{"compound": "reaction Ir(EtCp)(chd)* → Ir(chd)* + (EtCp)* on Ir(211) precovered with 5.5 H per nm²", "system": "1.82 nm² cell, chd: 1,3-cyclohexadiene", "method": "harmonic transition-state theory on optB88-vdW//rev-vdW-DF2", "remark": "the same calculation in rev-vdW-DF2 missed its lab check on clean surfaces' barriers; an adsorbate's ring lies on the surface, and has nearly left its metal; may be too fast, as any rise to the separated fragments isn't counted", "log10 of the forward rate constant in s⁻¹ (200 °C)": 11.6, "log10 of the forward rate constant in s⁻¹ (300 °C)": 11.9, "log10 of the forward rate constant in s⁻¹ (400 °C)": 12.1}
{"compound": "Mo₃Si(110) slab with one Sc atom substituted at the Mo site 4.1 Å below its Si-terminated surface", "method": "RPBE on rescaled rev-vdW-DF2 geometries", "remark": "the same calculation in rev-vdW-DF2 missed its lab check on pure metals", "substitution energy (Sc taken from solid Sc, Mo returned to solid Mo) [eV]": 0.11}
{"compound": "wurtzite GaN with Li on 4.17% of the cation sites and Ta on 4.17% of the cation sites", "system": "stress-free, one quasi-random Ga44Li2Ta2N48 cell", "method": "r2SCAN+rVV10", "volume per cation site [Å³]": 22.85, "c/a ratio": 1.622, "mean internal parameter u": 0.3777}
{"compound": "single Cr atom on freestanding 1H-phase WS₂ monolayer with both S atoms removed from each of two neighbouring columns", "method": "r2SCAN+rVV10", "remark": "this method missed its lab check", "energy relative to the free atom (at the transition state for passing through) [eV]": -0.49, "energy relative to an adatom on the pristine sheet (at the transition state for passing through) [eV]": 0.55}
{"compound": "alpha-Al₂O₃", "system": "Na-on-Al substitution, charge +1, spin 3/2, about C3 symmetry, nucleus: O with 3 Al at 1.86 to 1.96 Å and 1 Na at 2.12 Å, with the most spin, mean of 3 alike", "method": "r2SCAN on HSE06 geometries", "remark": "the ground state is unsure; in a test radical the isotropic part was over 25% off the all-electron value", "isotropic ¹⁷O hyperfine coupling a [MHz]": -26.1, "axial ¹⁷O hyperfine coupling b (A∥ = a + 2b) [MHz]": -30.4}
{"compound": "N vacancy near the interface of SiO2 on Si3N4 (model 2)", "system": "at a depth of 2.2 Å in amorphous Si₃N₄ from interface 2, 3-fold coordinated by Si", "method": "TASK", "remark": "one site in one model; the same calculation in HSE06 missed its lab check", "transition level above valence band of amorphous Si3N4 (+1/-1) [eV]": 2.47}
{"compound": "wurtzite ZnO", "space_group": "P63mc", "system": "F on O's site next to interstitial H, net spin 1 μB at charge +1 and 0 μB at charge 0", "method": "r2SCAN + one-dimensional multiphonon theory with HSE06 coupling", "remark": "one charge is never the lowest (negative U); the pair isn't bound at some charges; one vibration describes it poorly; near or past the s-wave limit, so it only shows fast capture; such values missed their lab check badly, and real capture can be far faster", "direct multiphonon capture cross-section at 300 K (electron capture at charge +1) [cm²]": 1.4e-12}
{"compound": "hydrogen-terminated Si(111) surface", "system": "reaction Cl(g) + H* → HCl(g) (abstraction by a radical) at a surface Si atom, A_cell = 1.15 nm²", "method": "rev-vdW-DF2//r2SCAN+rVV10", "remark": "not checked against measurements; other bonds change too", "reaction energy (from the separated reactants to the separated products) [eV]": -1.13, "reaction energy (from the separated reactants to the adsorbed products, before desorption) [eV]": -1.37, "desorption energy of the gaseous product [eV]": 0.24}
{"compound": "grain boundary diffusion of Si along the Σ5 (210)[001] symmetric tilt grain boundary in fcc Rh", "method": "PBEsol", "remark": "the same calculation in r2SCAN missed its lab check", "activation energy including any defect formation (along [001]) [eV]": 1.59, "activation energy including any defect formation (along [1-20]) [eV]": 2.51, "activation energy in the easiest direction minus the bulk's [eV]": -1.65, "activation energy in the easiest direction minus the bulk's, plus the segregation energy [eV]": -2.60}
{"compound": "HfO₂ in the non-polar Pbcn orthorhombic phase with Sr at 3.12% of the cation sites and O vacancies at 1.56% (charge-compensating) plus 1.56% (uncompensated) of the O sites", "system": "σ = 0, single SQS configuration, Hf₃₁SrO₆₂", "method": "r²SCAN", "remark": "not checked against measurements", "calculated band gap (counting any defect levels) [eV]": 1.96}
{"compound": "zinc-blende Si₀.₅Ge₀.₅", "space_group": "No. 216", "system": "Ir-on-Si substitution, an ordered alloy, charge 0, spin 1/2, about C3v symmetry, nucleus: Ge with 4 Si at 2.40 Å, 5.99 Å from the atom with the most spin, mean of 3 alike", "method": "r2SCAN on HSE06 geometries", "remark": "the isotropic part lacks core polarization", "isotropic ⁷³Ge hyperfine coupling a [MHz]": -9.90, "axial ⁷³Ge hyperfine coupling b (A∥ = a + 2b) [MHz]": -1.39}
{"compound": "amorphous mixed oxide of indium, gallium and zinc in the atomic proportions 1:2:1", "system": "O atom (neighbours Ga at 1.84 Å (which has 4 O), Zn at 1.91 Å (4 O), In at 2.15 Å (5 O)), defect-free, melt-quenched sample 6", "method": "r2SCAN ΔSCF", "remark": "not checked against measurements; a learned potential made the glass", "core-level O 1s binding-energy shift (relative to its element's mean in the defect-free film) [eV]": 0.07}
{"compound": "Ni2Al3", "space_group": "P-3m1", "system": "Br trapped at a vacancy of Al, the lowest of the inequivalent Al sites, Br next to 5 Ni and 3 Al, including the vacancy's formation, Br taken from Br2 gas, removed Al referred to the pure element", "method": "r2SCAN+rVV10 on rescaled r2SCAN geometries", "remark": "not checked against measurements", "solution energy (without zero-point energy) [eV]": 3.05, "solution energy (with zero-point energy from r2SCAN) [eV]": 3.06}
{"compound": "4H-SiC", "system": "Mg–C complex (Mg(Si)–C(Si)), at the h site of Si and the k site of Si, spin moment 3 μB in charge state +1 and 2 μB in charge state 0", "method": "HISS", "remark": "the spin is unsure; such values missed their lab check", "relaxation energy (charge +1, from the geometry of charge 0) [eV]": 0.39, "Huang Rhys factor (charge +1, from the geometry of charge 0)": 6.1, "effective phonon energy (charge +1, along the +1/0 configuration coordinate) [meV]": 56, "relaxation energy (charge 0, from the geometry of charge +1) [eV]": 0.44, "Huang Rhys factor (charge 0, from the geometry of charge +1)": 6.4, "effective phonon energy (charge 0, along the +1/0 configuration coordinate) [meV]": 62}
{"compound": "initially clean Ru(0001) with 7.9 O atoms added per nm²", "system": "recoil ejection of Ru from the surface, one trajectory following a 11.2 eV push of Ru directly away from the surface along its normal, 9 Ru-Ru and 2 Ru-O bonds holding it, 1.16 Å beneath the uppermost atom, 0.76 nm² cell at 0 K", "method": "r2SCAN molecular dynamics", "gain in potential energy (at 13.16 fs) [eV]": 1.82, "gain in potential energy (at 24.64 fs) [eV]": 2.81, "gain in potential energy (at 39.64 fs) [eV]": 4.64, "gain in potential energy (at 53.09 fs) [eV]": 5.21, "gain in potential energy (at 70.82 fs) [eV]": 5.72, "gain in potential energy (at 91.82 fs) [eV]": 7.70}
{"compound": "orthorhombic hafnium oxide HfO₂", "space_group": "No. 29", "system": "F–Al complex (F(O)–Al(Hf)), charge -1, spin 1/2, on the O site with 3 Hf at a mean 2.10 Å, about C1 symmetry, nucleus: O with 4 Hf at 2.10 to 2.27 Å, 2.27 Å from the atom with the most spin", "method": "r2SCAN on HSE06 geometries", "remark": "this charge is never the stable one; the electron may be partly the host's own; in a test radical the isotropic part was over 25% off the all-electron value", "isotropic ¹⁷O hyperfine coupling a [MHz]": -19.8, "axial ¹⁷O hyperfine coupling b (A∥ = a + 2b) [MHz]": -6.97}
{"compound": "surface reaction SiH₃CH₃(ad) → SiH₂CH₃(ad) + H(ad) on the Si termination of tetragonal WSi₂(112) in the presence of preadsorbed Si (14.5 atoms per nm²)", "system": "slab cell with a surface area of 1.24 nm²", "method": "rev-vdW-DF2", "remark": "the surface itself rearranges; the layer rearranges into a lower form than its reference; the search may have missed a lower arrangement of the layer", "Si-H distance in the transition state (breaking bond) [Å]": 1.70, "magnitude of the transition state's imaginary frequency (rigid slab) [cm-1]": 188, "net Bader charge on the adsorbate in the transition state [e]": -0.22, "zero-point correction to the forward barrier [eV]": -0.05}
{"compound": "amorphous mixed oxide of indium, gallium and zinc in the atomic proportions 2:3:1", "system": "O atom (bonded to 2 In and 2 Zn at 1.94 to 2.35 Å), defect-free, melt-quenched sample 4", "method": "r²SCAN", "remark": "such values missed their lab check; a learned potential made the glass", "quadrupole coupling C_Q of ¹⁷O [MHz]": -3.16, "field-gradient asymmetry η": 0.89}
{"compound": "m-ZrO₂", "system": "As-on-Zr substitution, spin state with total moment 0 μB for defect charge +1 and 1 μB for defect charge 0", "method": "HISS", "remark": "one charge is never the lowest (negative U)", "mass-weighted displacement ΔQ between the charge states (+1/0) [amu^½ Å]": 5.06, "largest displacement of an atom between the charge states (+1/0) [Å]": 0.70}
{"compound": "gallium nitride GaN", "system": "Si–Cd complex (Si(Ga)–Cd(Ga)), charge +1, spin 1/2, about C1 symmetry, nucleus: Cd with 4 N at 2.13 to 2.27 Å, part of the defect, 2.27 Å from the atom with the most spin", "method": "HSE06", "net spin on the atom (in its Voronoi cell) [electrons]": 0.042, "net s spin on the atom (in its PAW sphere) [electrons]": -0.017, "net p spin on the atom (in its PAW sphere) [electrons]": 0.024, "net d spin on the atom (in its PAW sphere) [electrons]": 0.041, "net f spin on the atom (in its PAW sphere) [electrons]": 0.003}
{"compound": "SrO-terminated (001) surface of tetragonal SrTiO₃, bare before adsorbing 7.4 HBr per nm²", "system": "1.21 nm² slab cell", "method": "r2SCAN+rVV10", "remark": "a rebuilt layer, which a real surface needn't reach; from a provisional projection", "mean ICOHP of the intact back bonds to O before the modification (lifted surface Sr bonded to 5 Br of the added atoms) [eV]": -0.74, "mean ICOHP of the intact back bonds to O after the modification (lifted surface Sr bonded to 5 Br of the added atoms) [eV]": -0.24}
{"compound": "gas-phase dissociative ionization e⁻ + Ni(dmae)2 → Ni(dmae)⁺ + dmae + 2 e⁻", "system": "dmae: 2-dimethylaminoethoxo", "method": "ωB97M-V//ωB97X-D3(BJ)", "remark": "not checked against measurements", "thermochemical threshold energy at 0 K [eV]": 10.93}
{"compound": "cubic Si", "space_group": "No. 227", "system": "Pd on Si's site at the 90° Shockley partial, Burgers vector 1/6⟨112⟩, line along ⟨110⟩, glide plane (111), core structure: glide set, with the single-period reconstruction, one defect per 15.4 Å of line", "method": "r²SCAN", "remark": "this method missed its lab check", "binding energy to the dislocation (positive if they attract, Fermi level 0.08 eV above the valence band) [eV]": 1.58, "binding energy to the dislocation (positive if they attract, Fermi level 0.59 eV above the valence band) [eV]": 1.74}
{"compound": "gas-phase dissociative electron attachment e⁻ + ZrCl2(OiPr) → ZrCl2⁻ + OiPr", "method": "CCSD(T)//ωB97X-D3(BJ)", "remark": "not checked against measurements", "thermochemical threshold energy at 0 K [eV]": 3.95}
{"compound": "tetragonal ZrSiO₄", "space_group": "No. 141", "system": "vacancy on the Zr sublattice, spin state with total moment 2 μB for defect charge +2 and 1 μB for defect charge +1", "method": "DD-r2SCAN", "remark": "such values missed their lab check", "vertical emission energy if radiative (electron capture at charge +2) [eV]": 4.68, "vertical photoionization energy (electron release from charge +1) [eV]": 7.51, "vertical emission energy if radiative (hole capture at charge +1) [eV]": 0.17, "vertical photoionization energy (hole release from charge +2) [eV]": 3.00}
{"compound": "oxygen vacancy with added hydrogen near the interface between Al₂O₃ and (001) germanium", "system": "d = 0.4 Å from interface 1 (upper Ge(001)/a-Al₂O₃ interface) into amorphous Al₂O₃", "method": "HISS", "remark": "one site in one model; includes a wider rearrangement of the stack; not checked against measurements", "passivation reaction energy (negative if exothermic) exchanging atoms with H2 molecules (Fermi level at mid-gap of Ge) [eV]": -1.24}
{"compound": "CH₃-precovered (6.5 nm⁻²), Al-terminated RuAl(100) with adsorbed Al(CH₃)₂Cl", "system": "slab cell with a surface area of 1.07 nm²", "method": "rev-vdW-DF2", "remark": "this method missed its lab check on clean surfaces; an adsorbed state may be short-lived", "adsorption energy (negative if bound) [eV]": -0.49}
{"compound": "CoCp(CO)2 adsorbed on Si-terminated CoSi2(111) precovered with 5.4 CH3 per nm²", "system": "slab cell with a surface area of 1.49 nm²", "method": "optB88-vdW//rev-vdW-DF2", "remark": "the same calculation in rev-vdW-DF2 missed its lab check on clean surfaces; the surface itself rearranges", "adsorption energy (negative if bound) [eV]": -1.33, "change in adsorption energy from the clean surface (positive if weaker) [eV]": 0.00}
{"compound": "alpha-quartz GeO₂", "system": "Al–Al complex (Al(Ge)–Al(Ge)), charge -1, spin 1/2, about C1 symmetry, nucleus: Al with 4 O at 1.72 to 1.83 Å, part of the defect, 1.83 Å from the atom with the most spin, mean of 2 alike", "method": "DD-PBE0 on HSE06 geometries", "remark": "the isotropic part lacks core polarization", "isotropic ²⁷Al hyperfine coupling a [MHz]": -25.1, "axial ²⁷Al hyperfine coupling b (A∥ = a + 2b) [MHz]": 1.22}
{"compound": "interstitial O near the interface of amorphous ZrO2 on amorphous Al2O3", "system": "5.5 Å into the amorphous Al2O3 from interface 1, bonded to 2 Al + 1 O at charge 0, bonded to 4 Al at charge -2", "method": "r²SCAN", "remark": "one site in one model; includes a wider rearrangement of the stack; not converged with the cell's size; the same calculation in HSE06 missed its lab check", "effective correlation energy U (charge -1) [eV]": 0.30}
{"compound": "diamond-cubic Ge", "space_group": "Fd-3m", "system": "N on Ge's site next to interstitial O, at the measured lattice, charge 0, spin 1/2, about C1 symmetry, nucleus: Ge with 4 Ge at 2.45 Å, 6.17 Å from the atom with the most spin", "method": "DD-PBE0 on HSE06 geometries", "net spin on the atom (in its Voronoi cell) [electrons]": 0.020}
{"compound": "a-In-Zn-O (cation ratio In:Zn = 1:2)", "system": "Zn atom (bonded to 4 O; to 5 O without the defect; 3.17 Å from the defect) at interstitial H (charge -1; as H on metal; nearest metals Zn at 1.8 Å, In at 1.9 Å, In at 2.3 Å, Zn at 2.8 Å and Zn at 3.2 Å)", "method": "r²SCAN", "remark": "not checked against measurements; a learned potential made the glass; usually not the lowest form at this charge; includes a lasting rearrangement of the glass; without the cell's charged background, about 0.2 eV higher per unit of positive charge; with the core hole its sign may differ", "initial-state Zn 1s binding-energy shift (relative to its element's mean in the defect-free film) [eV]": 0.01, "initial-state Zn 1s binding-energy shift (relative to the same atom without the defect) [eV]": 0.17}